[rev-vdW-DF2] bare Ir(111) substrate, ordered monolayer of the carboxylic acid C13H26O2 (R-COOH → RCOO* + ½ H2, R = dodecyl), 5.24 molecules/nm², 1 per cell (remark: not checked against measurements; a thicker slab probably binds a little more strongly): reaction energy per molecule (from the uncoated surface and the gas, negative if favourable) = -1.64 eV, reaction energy per area (from the uncoated surface and the gas, negative if favourable) = -8.6 eV/nm²
[BEEF-vdW on rev-vdW-DF2 geometries] bare rutile TiO2(110), ordered monolayer of the phosphonic acid C11H25O4P (R-PO(OH)2 → RPO3H* + H*, R = 11-hydroxyundecyl, H* on a surface anion), 2.61 molecules per nm², 1 per cell (remark: not checked against measurements; sensitive to the slab's thickness): reaction energy per molecule (from the uncoated surface and the gas, negative if favourable) = -2.68 eV
[rev-vdW-DF2] H-terminated (111) face of diamond, one H on every top C atom, ordered monolayer of the alkyne C6H10 (C-H* + R-C≡CH → C-CH=CHR*, R = butyl), 5.21 molecules/nm², 2 per cell (remark: not checked against measurements): reaction energy per molecule (from the uncoated surface and the gas, negative if favourable) = -1.52 eV, reaction energy per area (from the uncoated surface and the gas, negative if favourable) = -7.9 eV/nm²
[BEEF-vdW on rev-vdW-DF2 geometries] (001) face of bare monoclinic ZrO2, ordered monolayer of the phosphonic acid C4H11O3P (R-PO(OH)2 → RPO3H* + H*, R = butyl, H* on a surface anion), 2.48 molecules/nm², 2 per cell (remark: not checked against measurements; the surface may rebuild to a lower form; protons moved, so the layer isn't quite the equation's product; includes a rearrangement of the surface): reaction energy per molecule (from the uncoated surface and the gas, negative if favourable) = -2.84 eV
[rev-vdW-DF2] bare Co(0001) substrate, ordered monolayer of the thiol C11H22S (R-SH → RS* + ½ H2, R = undec-10-enyl), 4.76 molecules/nm², 1 per cell (remark: not checked against measurements): reaction energy per molecule (from the uncoated surface and the gas, negative if favourable) = -2.53 eV, reaction energy per area (from the uncoated surface and the gas, negative if favourable) = -12.0 eV/nm², work function of the uncoated surface = 5.22 eV
[optB88-vdW on rev-vdW-DF2 geometries] bare Al(111), ordered monolayer of the alcohol C18H38O (R-OH → RO* + ½ H2, R = octadecyl), 4.84 molecules per nm², 1 per cell (remark: not checked against measurements; a thicker slab binds a little more weakly): reaction energy per molecule (from the uncoated surface and the gas, negative if favourable) = -3.31 eV
[optB88-vdW on rev-vdW-DF2 geometries] clean (1-102) facet of α-phase Al2O3, ordered monolayer of the sulfonic acid C4H10O3S (R-SO3H → RSO3* + H*, R = butyl, H* on a surface anion), 4.11 molecules/nm², 1 per cell (remark: not checked against measurements): reaction energy per molecule (from the uncoated surface and the gas, negative if favourable) = -3.94 eV
[rev-vdW-DF2] clean RuAl(110), ordered monolayer of the alcohol C8H18O (R-OH → RO* + ½ H2, R = octyl), 3.19 molecules/nm², 2 per cell (remark: not checked against measurements; r2SCAN+rVV10's magnetism here may be an artefact): reaction energy per molecule (from the uncoated surface and the gas, negative if favourable) = -1.63 eV, reaction energy per area (from the uncoated surface and the gas, negative if favourable) = -5.2 eV/nm², work function of the uncoated surface = 4.96 eV
[optB88-vdW on rev-vdW-DF2 geometries] bare Au(111) substrate, ordered monolayer of the phosphonic acid C6H6F9O3P (R-PO(OH)2 → RPO3H* + ½ H2, R = 1H,1H,2H,2H-perfluorohexyl), 2.29 molecules/nm², 1 per cell (remark: not checked against measurements; without the herringbone reconstruction): reaction energy per molecule (from the uncoated surface and the gas, negative if favourable) = -1.14 eV
[optB88-vdW on rev-vdW-DF2 geometries] bare Re(0001) substrate, ordered monolayer of the phosphonic acid C10H6F17O3P (R-PO(OH)2 → RPO3H* + ½ H2, R = 1H,1H,2H,2H-perfluorodecyl), 3.05 molecules/nm², 1 per cell (remark: not checked against measurements): reaction energy per molecule (from the uncoated surface and the gas, negative if favourable) = -3.32 eV
[optB88-vdW on rev-vdW-DF2 geometries] clean MgO(100), ordered monolayer of the carboxylic acid C5H10O2 (R-COOH → RCOO* + H*, R = butyl, H* on a surface anion), 3.25 molecules/nm², 2 per cell (remark: not checked against measurements): reaction energy per molecule (from the uncoated surface and the gas, negative if favourable) = -1.92 eV
[BEEF-vdW on rev-vdW-DF2 geometries] adsorbate-free hexagonal-phase La2O3(0001), ordered monolayer of the phosphonic acid C6H7O3P (R-PO(OH)2 → RPO3H* + H*, R = phenyl, H* on a surface anion), 2.99 molecules/nm², 2 per cell (remark: not checked against measurements; protons moved, so the layer isn't quite the equation's product; includes a rearrangement of the surface): reaction energy per molecule (from the uncoated surface and the gas, negative if favourable) = -3.30 eV
[BEEF-vdW on rev-vdW-DF2 geometries] bare CoSi2(111), ending in a Si-Co-Si trilayer, ordered monolayer of the phosphonic acid C6H7O3P (R-PO(OH)2 → RPO3H* + ½ H2, R = phenyl), 4.1 molecules/nm², 2 per cell (remark: not checked against measurements; a proton has passed between the heads, so the equation gives their average form; includes a rearrangement of the surface): reaction energy per molecule (from the uncoated surface and the gas, negative if favourable) = -1.92 eV
[rev-vdW-DF2] bare Cu(100), ordered monolayer of the alcohol C8H18O (R-OH → RO* + ½ H2, R = octyl), 3.94 molecules per nm², 1 per cell (remark: not checked against measurements): reaction energy per molecule (from the uncoated surface and the gas, negative if favourable) = -1.00 eV, reaction energy per area (from the uncoated surface and the gas, negative if favourable) = -4.0 eV/nm², work function of the uncoated surface = 4.82 eV
[optB88-vdW on rev-vdW-DF2 geometries] uncovered (110) surface of SnO2 with the rutile structure, ordered monolayer of the carboxylic acid C12H24O2 (R-COOH → RCOO* + H*, R = undecyl, H* on a surface anion), 2.33 molecules/nm², 1 per cell (remark: not checked against measurements; sensitive to the slab's thickness): reaction energy per molecule (from the uncoated surface and the gas, negative if favourable) = -3.74 eV
[BEEF-vdW on rev-vdW-DF2 geometries] clean β-Mo2N(001) slab, ordered monolayer of the phosphonic acid C8H19O3P (R-PO(OH)2 → RPO3H* + ½ H2, R = octyl), 3.69 molecules/nm², 2 per cell (remark: not checked against measurements; r2SCAN+rVV10's magnetism here may be an artefact; the uncoated surface has a lower, rebuilt form; protons moved, so the layer isn't quite the equation's product): reaction energy per molecule (from the uncoated surface and the gas, negative if favourable) = -3.21 eV